formula  symmetry  case  functional  remark  result
clean MgO(100) surface  -  surface Mg atom (bonded to 5 O, and to O of the adsorbate; 0.1 Å above the adsorbate-free surface's top heavy atom) beside intact adsorbed hexafluoroacetylacetone (enol), coverage 0.71 per nm²  r2SCAN ΔSCF on r2SCAN+rVV10 geometries  its lab check passed, but had no case like this; its calibration, in a metal, may not carry over; at best metastable, as a reacted form is lower; a bond of the surface opens  EB(Mg 2p3/2) (adsorbate-free surface E_vac = 0, calibrated to one experimental line) 53.76 eV
HCN/Rh(100)  -  -  r2SCAN+rVV10//rev-vdW-DF2  the same calculation in rev-vdW-DF2 missed its lab check on binding energies  Gibbs adsorption energy within the harmonic approximation at 200 °C and 10 Pa -1.23 eV; Gibbs adsorption energy within the harmonic approximation at 300 °C and 10 Pa -0.97 eV; Gibbs adsorption energy within the harmonic approximation at 400 °C and 10 Pa -0.72 eV
O2 on clean Re(0001)  -  coverage 0.95 per nm², intact  RPBE  the same calculation in r2SCAN+rVV10 missed its lab check; at best metastable, as a reacted form is lower in r2SCAN+rVV10  adsorption energy E_ads (negative = exothermic) -0.81 eV
the gas-phase protolysis MoO2(OH)Br + H2O → MoO2(OH)2 + HBr  -  -  r2SCAN-D4//ωB97X-D3(BJ)  the same calculation in ωB97M-V missed its lab check on transition metals' reaction enthalpies  enthalpy of reaction at 298 K 27.1 kJ/mol
rutile tin dioxide  -  complex formed by substitutional aluminum on the tin site and substitutional fluorine on the oxygen site, charge +1, spin 1/2, about Cs symmetry, nucleus: F with 2 Sn at 2.18 to 2.19 Å and 1 Al at 2.21 Å, part of the defect, 2.98 Å from the atom with the most spin  r2SCAN on HSE06 geometries  in a test radical the isotropic part was over 25% off the all-electron value  a_iso(¹⁹F) -7.42 MHz; anisotropic hf coupling A_aniso of ¹⁹F (A∥ = A_iso + 2A_aniso) 0.38 MHz
m-phase HfO2(001) contacted on both sides by Ti3AlC(001)  -  C atom (bonded to 1 Si at 1.99 Å and 5 Ti at 2.01 to 2.10 Å; bonded to the added Si; 2.0 Å into the electrode from the electrode's outer plane) at Si on Ti's site (in the electrode's outer plane) in a stack  PBEsol ΔSCF on r2SCAN geometries  atoms' shifts narrowly missed their lab check; one small model of the interface; atoms move off their sites; the stack's own moments are left out  C 1s core-level shift (CLS) referenced to the same atom in the defect-free cell 0.31 eV; initial-state part of the defect-induced C 1s BE shift (same atom, with vs. without the defect) 0.33 eV; final-state (screening) contribution to the C 1s binding energy shift relative to the same atom in the defect-free structure -0.02 eV
N on O's site near the interface of SiO2 on Si(001)  -  5.5 Å into the amorphous SiO2 from interface 2, at a site bonded to 2 Si  HISS  one site in one model; the same calculation in HSE06 missed its lab check  0/-1 CTL with respect to the VBM of Si 0.37 eV
a free-standing (110) film of 6 cation layers cut from tetragonal (P42/nmc) ZrO2  -  indexed on a 3.6 × 3.6 × 5.2 Å cell, with 1 HCl taken up on each face per 26 Å² cell  r2SCAN on r2SCAN+rVV10 geometries  not checked against measurements; it may have no barrier to the lower form; only metastable  surface formation energy (mean of both faces, relative to the crystal and free HCl at 0 K) 0.9 J/m²; total energy referenced to the bulk monoclinic (P21/c) crystal and isolated HCl molecules at T = 0 K 316.4 meV per cation
the gas-phase protolysis MoO2(acac)2 + N2H4 → MoO2(NH2NH)(acac) + Hacac  -  Hacac: acetylacetone (enol), acac: acetylacetonate  r2SCAN-D4//ωB97X-D3(BJ)  the same calculation in ωB97M-V missed its lab check on transition metals' reaction enthalpies  enthalpy of reaction at 298 K 45.9 kJ/mol
beta-silicon nitride  -  silver interstitial, charge 0, spin 1/2, about C3h symmetry, nucleus: N with 3 Si at 1.73 to 1.74 Å, 5.42 Å from the atom with the most spin, mean of 6 alike  HSE06  -  smallest-magnitude principal value of the ¹⁴N hyperfine tensor 1.53 MHz; intermediate-magnitude principal value of the ¹⁴N hyperfine tensor 1.55 MHz; A(¹⁴N) principal value (largest in magnitude) 1.83 MHz; core-polarization contribution to the ¹⁴N isotropic hyperfine coupling constant -0.03 MHz
Ga vacancy near the SiO2 interface on both polar faces of Al0.25Ga0.75N  -  1.2 Å into the Al0.25Ga0.75N from interface 2, the N face, (000-1), of Al0.25Ga0.75N against SiO2, at a site bonded to 4 N  r²SCAN  one site in one model; the defect moves or rebonds away from this site; not converged with the cell's size; an unsure charge correction; the same calculation in HSE06 missed its lab check  defect effective U parameter centered on charge state -2 0.39 eV
amorphous HfO2 with 6.7 OH groups/nm²  -  surface O atom (bonded to Hf, and to Zr of the adsorbate; level with the adsorbate-free surface's top heavy atom) beside the adsorbed product of the step O-H* + ZrCp(NMe2)3 → O-Zr(C5H5)(NMe2)2* + HNMe2, coverage 0.84 per nm²  r2SCAN ΔSCF on r2SCAN+rVV10 geometries  its lab check passed, but had no case like this; one small patch, and a learned potential made the glass; the product may have lower forms  EB(O 1s) (adsorbate-free surface E_vac = 0, calibrated to one experimental line) 534.33 eV; O 1s core-level shift with respect to the substrate line -0.02 eV; initial-state component of the O 1s binding energy shift with respect to the substrate line -0.06 eV; O 1s core-level shift from the substrate line (final-state part only) 0.04 eV
reaction SiBr* → Br* + Si* on Si-terminated ZrSi2(021) (axes c < a < b)  -  -  rev-vdW-DF2  this method missed its lab check  Ea from the adsorbed reactant 0.48 eV
amorphous InGaZnO_x (In/Ga/Zn molar ratio 2/3/1)  -  O atom (of a hydroxyl; neighbours In at 2.14 Å (which has 5 O), In at 2.37 Å (6 O), In at 2.43 Å (5 O); H at 0.986 Å; 0.99 Å from the defect) at interstitial H (charge +1; as a hydroxyl; nearest metals In at 2.5 Å, In at 2.6 Å, In at 2.8 Å, In at 2.9 Å and Ga at 3.1 Å)  r2SCAN ΔSCF  a learned potential made the glass; without the cell's charged background, about 0.2 eV higher per unit of positive charge  XPS chemical shift ΔEb of the O 1s level relative to its mean in the defect-free film 1.47 eV
an O vacancy near the interface of SiO2 on the polar faces of 4H-SiC  -  3.5 Å into the amorphous SiO2 from interface 1, the Si face, (0001), of 4H-SiC against SiO2, total charge 0, reaction: Si-Si + NH3 → Si-NH2 + H-Si  HSE06  one path at one site in one model; the bonds that change differ from those named; not checked against measurements  EIS relative to neutral site + NH3(g) -0.41 eV; EFS − E(site⁰) − E(NH3, gas) -0.78 eV
substitutional chlorine impurity (Cl_O) in an amorphous oxide of In and Zn in the atomic ratio 1:5  -  mean over sites  HSE06  a learned potential made the glass; not checked against measurements; some sites trap no further electrons; some of its traps are shallow in r2SCAN, and may ionise in a larger cell  transition level ε(1+/1−) measured down from the CBM -1.17 eV
aqueous cleavage of the Si-O bond of Si(CF3)(OH)2-OSiH3 (a cluster model of a low-k film or a silane's monolayer) by acid hydrolysis with H3O⁺  -  3 further explicit waters, etchant at 1 mol/L, an alternative to the lowest path found, associative path  PBE0-D3(BJ)/SMD//B3LYP-D4  this method missed its lab check; probably too high, as the hydronium must stay beside the bond  Δ‡G at 25 °C (greatest increase from the reactants or any preceding local minimum) 89.2 kJ/mol
bimolecular gas-phase exchange SiH2I2 + SnCl4 → SiHClI2 + SnHCl3  -  -  ωB97M-V//ωB97X-D3(BJ)  not checked against measurements  enthalpy of reaction at 298 K -21.1 kJ/mol; reaction Gibbs free energy (T = 100 °C, p = 1 bar) -27.4 kJ/mol; reaction Gibbs free energy (T = 200 °C, p = 1 bar) -29.3 kJ/mol; reaction Gibbs free energy (T = 300 °C, p = 1 bar) -31.3 kJ/mol; reaction Gibbs free energy (T = 400 °C, p = 1 bar) -33.4 kJ/mol
zinc-blende AlAs  F-43m  Ti on Al's site, net spin 1 μB at charge 0 and 2 μB at charge -1  DD-r2SCAN  such values missed their lab check  relaxation energy in charge state 0, from the equilibrium geometry of charge state -1 0.14 eV; Huang–Rhys factor in charge state 0, starting from the geometry of charge state -1 5.1; effective phonon energy ħΩ in charge state 0, along the 0/-1 configuration coordinate 25 meV; relaxation energy in charge state -1, from the equilibrium geometry of charge state 0 0.14 eV; Huang–Rhys factor in charge state -1, starting from the geometry of charge state 0 5.0; effective phonon energy ħΩ in charge state -1, along the 0/-1 configuration coordinate 25 meV
low-density amorphous InGaZnO4 (4.75 g/cm³)  -  O atom (of a hydroxyl; neighbours In at 2.24 Å (which has 6 O), In at 2.25 Å (6 O), In at 2.25 Å (5 O); H at 0.977 Å; 0.98 Å from the defect) at interstitial H (charge +1; as a hydroxyl; nearest metals In at 2.8 Å, In at 2.8 Å, Ga at 2.8 Å, In at 2.9 Å and Ga at 2.9 Å)  r2SCAN with a full core hole  such values missed their lab check; a learned potential made the glass  change in oxygen K-edge X-ray absorption onset energy from that of the same atom without the defect 2.42 eV; O K-edge NEXAFS centroid shift referenced to the same atom without the defect 1.01 eV
interstitial O near the interface of HfO2 on Si(001)  -  0.7 Å into the Si from interface 1, the upper (001) face of Si against HfO2, bonded to 2 Si at charge 0, bonded to 1 Hf + 2 Si at charge -2  HSE06  one site in one model; a metastable level; not converged with the cell's size; this method missed its lab check; includes rebonding  vertical transition level relative to the Si valence band maximum, q = -1 → -2 1.35 eV; E(q = -2, geometry of q = -1) − E(q = -2, relaxed geometry) 0.89 eV; ΔQ between the relaxed geometries of charge states -1 and -2 19.0 amu^½ Å
amorphous InGaZnO_x (In/Ga/Zn molar ratio 1/3/6)  -  Ga atom (bonded to 5 O; 3.47 Å from the defect) at an O vacancy holding two H (charge +2; as one H on metal and a hydroxyl; the missing O was bonded to 4 Zn; nearest metals Zn at 1.8 Å, Zn at 2.1 Å, Zn at 2.7 Å, Zn at 2.9 Å and Ga at 3.5 Å)  r²SCAN  such values missed their lab check; a learned potential made the glass  quadrupole interaction constant C_Q of the ⁷¹Ga nucleus 9.1 MHz; quadrupolar asymmetry parameter ηQ 0.81
clean InAs(110) surface  -  C atom (in C2H6N; bonded to 3 H and N; one of 2 alike) of the adsorbed product of the step SiMe3(NMe2) → SiMe3* + NMe2*, coverage 0.64 per nm²  r2SCAN ΔSCF on r2SCAN+rVV10 geometries  not checked against measurements; the product may have lower forms  C 1s CLS (reference: C bonded to 3 H and 1 N in gaseous TMSDMA) -1.65 eV; C 1s core-level shift in the initial-state approximation, referenced to C bonded to 3 H and N in gaseous Me3SiNMe2 -0.02 eV; C 1s XPS shift, final-state part (ref. C bonded to 3 H and 1 N in SiMe3(NMe2) gas) -1.63 eV
amorphous SiO2 with 4.1 OH/nm²  -  band of the Si-O stretch of OH bonded to Si (mixed with the bend of OH bonded to Si; motion of the slab's own bonds; the higher in wavenumber of 2 such; one mode per cell) at the reacting site before the step O-H* + SiMe2(NMe2)2 → O-SiMe(NMe2)2* + CH4, 1.5 nm² cell  PBEsol  one small patch, and a learned potential made the glass  bond length averaged over the stretching bonds 1.602 Å
gas-phase ligand exchange WOF4 + (CH3)2NNH2 → WO(CH3N(CH3)NH)F3 + HF  -  -  ωB97X-D3(BJ)  -  W–F interatomic distance for the bond that reacts in the first reactant 1.85 Å; first-reactant Mayer bond order for the W–F bond that undergoes reaction 1.02; Hirshfeld stockholder charge of the first reactant's tungsten atom 1.01 e; bond distance d(H–N) (reactant 2, reacting bond) 1.01 Å; Mayer bond order in reactant 2 of the H–N bond involved in the reaction 0.99
4H-silicon carbide  -  substitutional boron on the carbon site, 4H polytype, charge 0, nearly C3v symmetry, atom: the defect's B, with 4 Si as neighbours  RPBE at r2SCAN's lattice  -  highest local vibrational mode (LVM) frequency with only this atom allowed to move (96-site supercell, single-k-point sampling) 759 cm^-1
TaN  P-62m  La migration by the vacancy mechanism, on Ta's site, paired with a vacancy of Ta  r²SCAN  a structure wasn't relaxed in its final electronic state  Bader charge of La in the lowest-energy configuration 1.63 e; μ(La) in the lowest-energy state 0 Bohr magnetons; ΔV_rel (ground state) 3.3 Å3; d_min(La-N) in the lowest-energy configuration 2.53 Å; d_min(La-Ta) in the lowest-energy configuration 3.11 Å
amorphous In-Ga-Zn oxide (In:Ga:Zn = 3:2:1)  -  O atom (of a hydroxyl; neighbours Ga at 1.92 Å (which has 4 O), In at 2.17 Å (6 O), In at 2.46 Å (6 O); H at 0.998 Å; 1.0 Å from the defect) at interstitial H (charge +1; as a hydroxyl; nearest metals Ga at 2.5 Å, In at 2.6 Å, Ga at 2.6 Å, In at 2.7 Å and In at 2.8 Å), 1 eV broadening, energy scale calibrated to ZnO's measured peak  LAK with a full core hole on r2SCAN geometries  not checked against measurements; a learned potential made the glass  O K-edge XANES peak cross-section (only peak) 1.46 Mb
reaction Sc(Me-amd)Cp2* → Sc(Me-amd)(Cp)* + (Cp)* on Al/Sc-terminated Al3Sc(111) precovered with 6.9 H per nm²  -  2.03 nm² cell, Me-amd: N,N'-dimethylacetamidinate  rev-vdW-DF2  this method missed its lab check on clean surfaces' barriers; the search may have missed a lower arrangement of the layer; the barrier may be far too high, as the top wasn't joined to the reactant; no saddle, as the path falls straight to the products  activation energy along the proposed path, from the adsorbed reactant 0.65 eV
surface reaction AlCl3* → AlCl2* + Cl* on NiAl (110), Al/Ni-terminated, carrying 3.0 EtCp per nm² beforehand  -  1.64 nm² cell  harmonic transition-state theory on r2SCAN+rVV10//rev-vdW-DF2  the same calculation in rev-vdW-DF2 missed its lab check on clean surfaces' barriers; may be too fast, as any rise to the separated fragments isn't counted  log10 of the forward rate constant in s⁻¹ at 200 °C 6.1; log10 of the forward rate constant in s⁻¹ at 300 °C 7.3; log10 of the forward rate constant in s⁻¹ at 400 °C 8.0
additional Sr atom in phosphosilicate glass (PSG) containing one P atom for every eight Si atoms  -  charge +2, mean over cells  r²SCAN  not checked against measurements; the glass is a bond-switching model  migration energy barrier to a distance of 10 Å, referenced to the lowest site 1.95 eV
aqueous Ga-As scission with HF as the etching species (Ga(OH)2(H2O)-AsH2 cluster for GaAs)  -  3 further explicit waters, etchant at 1 mol/L, a path on which the metal first binds the new group  DLPNO-CCSD(T)/CBS//B3LYP-D4 plus ωB97M-V/SMD solvation  this method missed its lab check; includes the metal's uptake of water; the metal may hold too few waters  second-intermediate free energy referenced to the free reactants (bond not yet broken, entering group other than water bonded to the metal, 25 °C) 10.3 kJ/mol